Computed values

formula; space group; theory; remark; result
cesium lithium zinc sulfide CsLiZnS2; C2/c, No. 15; DFT-PBEsol; -; "hole mass (harmonic mean over directions) 0.688 m_e; shear modulus (Hill average) 16.85 GPa; Young's modulus (Hill average) 43.78 GPa; highest zone-centre vibration of the computed cell 353.5 cm⁻¹; Poisson's ratio (Hill average) 0.299; longitudinal speed of sound in a polycrystal 3.858 km/s"
lithium magnesium phosphide LiMgP; R-3m, No. 166; r2SCAN+D3(BJ); -; hole mass (harmonic mean over directions) 0.467 m_e
calcium magnesium oxide CaMg7O8; P3m1, No. 156; DFT-PBEsol; -; "hole mass (harmonic mean over directions) 1.144 m_e; shear modulus (Hill average) 31.45 GPa; Young's modulus (Hill average) 85.13 GPa; elastic constant C11 174.2 GPa; elastic constant C12 101.1 GPa"
calcium vanadium oxide Ca2V2O7; C2/m, No. 12; optB88-vdW; doubtful; hole mass (harmonic mean over directions) 3.008 m_e
yttrium bismuth oxide Y3BiO7; Cmcm, No. 63; AK13; -; hole mass (harmonic mean over directions) 1.778 m_e
Br1 Ca1 Cl1 H4 O2; Imm2, No. 44; hybrid DFT (HSE06); doubtful; hole mass (harmonic mean over directions) 1.830 m_e
aluminum tantalum oxide Al3TaO7; C222_1, No. 20; HSEsol; doubtful; hole mass (harmonic mean over directions) 2.673 m_e
Co2 P2 S1 Se1; P2_1, No. 4; LDA+U; doubtful; hole mass (harmonic mean over directions) 0.332 m_e
YZnPS; R-3m; r2SCAN+D3(BJ); -; hole mass (harmonic mean over directions) 0.406 m_e
barium mercury fluoride BaHgF4; P4/mmm, No. 123; AK13; doubtful; hole mass (harmonic mean over directions) 2.473 m_e
strontium thorium bromide SrThBr6; R-3, No. 148; DFT (r2SCAN); doubtful; hole mass (harmonic mean over directions) 3.180 m_e
Al3N2P; Imm2; TASK; -; hole mass (harmonic mean over directions) 0.308 m_e
strontium indium bismuth oxide Sr2InBiO6; C2/m, No. 12; hybrid DFT (HSE06); doubtful; hole mass (harmonic mean over directions) 0.716 m_e
calcium gallium selenide CaGa2Se4; P-42m, No. 111; HISS; doubtful; hole mass (harmonic mean over directions) 1.027 m_e
As1 I1 Mg2; R3m, No. 160; DFT-PBEsol; -; hole mass (harmonic mean over directions) 0.355 m_e
K2 Li1 Na1 Te4 Zn2; C222, No. 21; r2SCAN+D3(BJ)-ATM; doubtful; hole mass (harmonic mean over directions) 0.636 m_e